First-principles data

BaSr2NiS2O2 (P1) was studied in GAM, where its maximum local spin moment equals 1.231 Bohr magnetons.